- tellurantimony (antimony telluride), neutral Te vacancy, site 6c at 0 0 0.21, Te-rich: r2SCAN+rVV10 formation energy 1.60 eV
- tetragonal Zn$_3$BeS$_4$ [I$\bar{4}$2m], neutral Be vacancy, Be-rich: DFT-r2SCAN formation energy 5.11 eV
- LaInO3 [P63cm], neutral La vacancy, site 2a at 0 0 0, La-rich: DFT-r2SCAN formation energy 13.95 eV
- W2C [Pbcn], neutral W vacancy, W-rich: DFT-r2SCAN formation energy 1.67 eV
- Ba3Sc4O9 [R-3m], neutral Sc vacancy, site 6c at 0 0 0.16, Sc-rich: DFT-r2SCAN formation energy 12.52 eV
- cubic La$_3$Ir$_3$O$_{11}$ [Pn$\bar{3}$], neutral O vacancy, site 8e at 0.14 0.14 0.14, O-rich: DFT-r2SCAN formation energy 2.79 eV
- tetragonal LaTiGe [P4/nmm], neutral Ti vacancy, Ti-rich: DFT-r2SCAN formation energy 2.02 eV
- hexagonal SrNb$_4$O$_{11}$ [P6$_3$22], neutral Nb vacancy, site 6g at 0.64 0 0, Nb-rich: DFT-r2SCAN formation energy 13.70 eV
- low cristobalite (silica), neutral O vacancy, O-rich: DFT-r2SCAN formation energy 5.49 eV
- Heusler TbAu2In, Vac_Au (q = 0), Au-rich: DFT-r2SCAN formation energy 0.87 eV
- orthorhombic dimanganese boride, neutral B vacancy, B-rich: DFT-r2SCAN formation energy 1.73 eV
- zircon-type bismuth vanadate, neutral Bi vacancy, Bi-rich: DFT-r2SCAN formation energy 7.27 eV
- Mg3Nb6O11 [P-3m1], neutral Nb vacancy, Nb-rich: DFT-r2SCAN formation energy 3.70 eV
- tetragonal Sr$_4$PdTl$_3$ [P4/mmm], neutral Pd vacancy, Pd-rich: DFT-r2SCAN formation energy 0.93 eV
- Ge2SiS4 [P21/c], neutral S vacancy, site 4e at 0.07 0.19 0.6, S-rich: r2SCAN+rVV10 formation energy 2.12 eV
- LuNi$_2$ Laves phase [Fd$\bar{3}$m], neutral Ni vacancy, Ni-rich: DFT-r2SCAN formation energy 2.29 eV
- Ag2BeSnSe4 [I-4], neutral Ag vacancy, site 2a at 0 0 0, Ag-rich: r2SCAN+rVV10 formation energy 0.71 eV
- tetragonal ordered AgGa$_{0.5}$Al$_{0.5}$Te$_2$ [I$\bar{4}$], neutral Te vacancy, Te-rich: r2SCAN+rVV10 formation energy 2.59 eV
- SrV13O18 [P1], neutral O vacancy, site 1a at 0.04 0.46 0.68, O-rich: r2SCAN+U formation energy 5.63 eV
- orthorhombic BaBiO(BO$_3$) [Pnma], neutral B vacancy, B-rich: DFT-r2SCAN formation energy 8.98 eV
- cubic ordered GaAs$_{0.75}$P$_{0.25}$ [P$\bar{4}$3m], neutral P vacancy, P-rich: DFT-r2SCAN formation energy 4.04 eV
- gamma-brass Ir$_2$Zn$_{11}$, neutral Zn vacancy, site 8c at 0.39 0.39 0.39, Zn-rich: DFT-r2SCAN formation energy 0.89 eV
- rhombohedral Fe$_4$CoAl$_2$ [R$\bar{3}$m], neutral Al vacancy, Al-rich: DFT-r2SCAN (remark: ends as Co on Al's site beside a vacancy of Co) formation energy 2.15 eV
- monoclinic Tb$_4$N$_2$Se$_3$ [C2/m], neutral Tb vacancy, site 4i at 0.44 0 0.15, Tb-rich: DFT-r2SCAN formation energy 8.75 eV
- cubic CaYRhPd [F$\bar{4}$3m], neutral Pd vacancy, Pd-rich: DFT-r2SCAN formation energy 1.39 eV
- monoclinic yttrium oxytungstate, neutral Y vacancy, site 4g at 0.3 0.31 0.92, Y-rich: DFT-r2SCAN formation energy 13.25 eV
- BaSi4O9 [P-6c2], neutral O vacancy, site 12l at 0.11 0.44 0.11, O-rich: DFT-r2SCAN formation energy 6.08 eV
- rhombohedral La$_7$Mo$_7$O$_{30}$ [R$\bar{3}$], neutral O vacancy, site 18f at 0.1 0.24 0.64, O-rich: r2SCAN+U formation energy 3.66 eV
- tetragonal BaMgSi [P4/nmm], neutral Mg vacancy, Mg-rich: DFT-r2SCAN formation energy 2.06 eV
- orthorhombic Sr$_5$Sn$_2$As$_6$ [Pbam], neutral Sr vacancy, site 2a at 0 0 0, Sr-rich: r2SCAN+rVV10 formation energy 4.45 eV
- tetragonal RuIrO$_4$ [I4$_1$md], neutral Ir vacancy, Ir-rich: DFT-r2SCAN formation energy 3.76 eV
- tetragonal Ag$_6$SiO$_4$(SO$_4$) [I4$_1$/amd], neutral O vacancy, site 16h at 0 0.07 0.42, O-rich: DFT-r2SCAN formation energy 2.59 eV